First-principles data

Task: estimate the DFT-PBEsol result for trigonal TiNb2C3 [No. 164].
Answer: basal-plane resistivity scaling figure of merit (ρ_0λ) 9.306 10⁻¹⁶ Ω m², product of resistivity and electron mean free path along the c direction 8.709 10⁻¹⁶ Ω m², Hill-averaged Poisson ratio 0.216, aggregate compressional wave velocity V_P 9.122 km s⁻¹, polycrystalline transverse sound velocity 5.489 km s⁻¹ and Debye temperature from elastic constants 821.2 K

Task: estimate the DFT (r2SCAN) result for AlAs (under 2 GPa).
Answer: calculated smallest direct gap 2.851 eV
In experiments on AlAs (F-43m) at ambient pressure, the smallest direct gap is 3.0 eV (approximate).

Task: estimate the PET-OMAD-S (machine-learned potential) result for tetragonal Cd3ZnS4 [No. 115].
Answer: mean atomic volume 23 Å3/atom

Q: What does PET-OMAD-S (machine-learned potential) give for CsCl-type PdCa [No. 221] (remark: without LO-TO splitting)?
A: The top zone-centre optical mode is 163 cm^-1.

Task: estimate the DFT (r2SCAN) result for rhombohedral WGeC2 [No. 160].
Answer: mean atomic volume 13 Å3/atom

Q: What does DFT-PBEsol give for B2 WMo [Pm-3m] (remark: without LO-TO splitting)?
A: The top zone-centre optical mode is 188 cm^-1.

Task: estimate the DFT-PBEsol result for cubic K4HF3 [No. 221].
Answer: reciprocal of the direction-averaged inverse hole effective mass 1.172 m_e, G_H 16.66 GPa, polycrystalline Young's modulus (Hill) 41.92 GPa, highest zone-center phonon frequency of the computed cell 665.2 cm^-1, mixing enthalpy with respect to Fm-3m KF and Fm-3m KH 4.216 meV atom⁻¹ and Hill-averaged Poisson ratio 0.258

Q: What does PET-OMAD-S (machine-learned potential) give for MgZnAl4O8 [F-43m]?
A: The mean atomic volume is 10 Å3/atom.